Simulation summary

hydroxylated (001) face of anatase-phase TiO₂ bearing 4.7 terminal OH groups per square nanometer, surface Ti atom (bonded to 5 O and H; 1.7 Å below the adsorbate-free surface's top heavy atom) beside intact adsorbed trisilylamine, surface coverage 0.78 nm⁻² by PBEsol ΔSCF on r2SCAN+rVV10 geometries (remark: its lab check passed, but had no case like this; the real surface's full reconstruction is left out; its calibration, in a metal, may not carry over; less sure for a transition metal in a compound) → Ti 2p3/2 BE (vs. E_vac of the adsorbate-free surface, one-point calibration to experiment) 462.96 eV
bare TiN (100) substrate, surface Ti atom (bonded to 5 N, and to Si of the adsorbate; level with the adsorbate-free surface's top heavy atom) beside intact adsorbed SiH3, surface coverage 0.86 nm⁻² by RPBE ΔSCF on r2SCAN+rVV10 geometries (remark: its lab check passed, but had no case like this; its calibration, in a metal, may not carry over) → Ti 2p3/2 binding energy (referenced to the Fermi level, calibrated to one measured line) 454.82 eV
bare (001) surface of C54-TiSi₂, surface Ti atom (bonded to 8 Si, and to Cl and Mo of the adsorbate; 0.1 Å above the adsorbate-free surface's top heavy atom) beside reacted MoOCl4 (split into Cl2Mo (on Si and Ti), O (on Si and Ti) and 2 × Cl (on Ti)), surface coverage 0.64 nm⁻² by r2SCAN ΔSCF on r2SCAN+rVV10 geometries (remark: its lab check passed, but had no case like this; the thin slab distorts; the surface is metastable, as it has a lower form; its calibration, in a metal, may not carry over; other products may be lower) → Ti 2p3/2 binding energy (referenced to the Fermi level, calibrated to one measured line) 454.05 eV
hexagonal La₂O₃(0001) hydroxylated to 10.0 OH groups/nm², Ti atom (in C6H18N3Ti; bonded to 3 N, and to 2 O of the surface) of the adsorbed product of the step O-H* + Ti(NMe2)4 → O-Ti(NMe2)3* + HNMe2, surface coverage 0.83 nm⁻² by PBEsol ΔSCF on r2SCAN+rVV10 geometries (remark: its lab check passed, but had no case like this; one of several forms of this termination; the surface is metastable, as it has a lower form; its calibration, in a metal, may not carry over; the product may have lower forms; a little less sure, as it converged slowly; less sure for a transition metal in a compound) → Ti 2p3/2 BE (vs. E_vac of the adsorbate-free surface, one-point calibration to experiment) 459.38 eV